r2SCAN predicts that Ca2RhO3 (space group Immm) has a states at the Fermi level of 0.17 per eV per atom. r2SCAN gives MnCoZn<sub>2</sub> (space group I4/mmm, No. 139) a states at the Fermi level of 0.32 per eV per atom. r2SCAN predicts that W<sub>4</sub>FeIr<sub>5</sub> (space group P4/mmm, No. 123) has a states at the Fermi level of 0.44 per eV per atom. r2SCAN gives V5Ga4 (space group I4/mmm) a states at the Fermi level of 0.30 per eV per atom. r2SCAN predicts that La<sub>2</sub>AgAl<sub>2</sub> (space group C2/m, No. 12) has a states at the Fermi level of 0.74 per eV per atom. r2SCAN predicts that CaScPd<sub>6</sub> (space group P4/mmm, No. 123) has a states at the Fermi level of 0.73 per eV per atom. r2SCAN+rVV10 gives Sr<sub>2</sub>Y<sub>3</sub>Te<sub>6</sub> (space group C2/m, No. 12) a states at the Fermi level of 0.29 per eV per atom. r2SCAN+rVV10 gives VTe<sub>4</sub> (space group P4/nbm, No. 125) a states at the Fermi level of 0.20 per eV per atom. r2SCAN predicts that Au<sub>2</sub>CuGa (space group Amm2, No. 38) has a states at the Fermi level of 0.26 per eV per atom. r2SCAN+rVV10 gives Sm<sub>2</sub>Te<sub>5</sub> (space group Cmcm, No. 63) a states at the Fermi level of 0.16 per eV per atom. r2SCAN gives Pr<sub>2</sub>Zn<sub>5</sub>Pb (space group Cmcm, No. 63) a states at the Fermi level of 0.41 per eV per atom. r2SCAN gives YPt4In4 (space group P63/mmc) a states at the Fermi level of 0.37 per eV per atom. r2SCAN predicts that Ba<sub>3</sub>In<sub>2</sub>Ga<sub>2</sub> (space group C2/m, No. 12) has a states at the Fermi level of 0.53 per eV per atom. r2SCAN predicts that NiPt<sub>2</sub>Au (space group P4mm, No. 99) has a states at the Fermi level of 0.76 per eV per atom. r2SCAN predicts that Zr<sub>2</sub>Se (space group P4/nmm, No. 129) has a states at the Fermi level of 0.48 per eV per atom. r2SCAN gives V<sub>2</sub>MoRh (space group P4/mmm, No. 123) a states at the Fermi level of 1.03 per eV per atom. r2SCAN predicts that Pt<sub>2</sub>Cu<sub>9</sub>Au (space group P4/mmm, No. 123) has a states at the Fermi level of 0.26 per eV per atom. r2SCAN gives CoIr3 (space group P4/mmm) a states at the Fermi level of 0.84 per eV per atom. r2SCAN gives BaAu2In2 (space group Pnma) a states at the Fermi level of 0.55 per eV per atom. r2SCAN predicts that YScCuAl (space group F-43m) has a states at the Fermi level of 0.65 per eV per atom. r2SCAN+U gives Ni3(P2O7)2 (space group P21/c) a states at the Fermi level of 0.057 per eV per atom. r2SCAN predicts that Ga<sub>7</sub>Sn (space group Fm-3m, No. 225) has a states at the Fermi level of 0.40 per eV per atom. r2SCAN predicts that YMg<sub>3</sub>Zn (space group P2<sub>1</sub>/m, No. 11) has a states at the Fermi level of 0.55 per eV per atom. r2SCAN gives Y<sub>3</sub>RuSn<sub>2</sub> (space group Pnma, No. 62) a states at the Fermi level of 0.64 per eV per atom.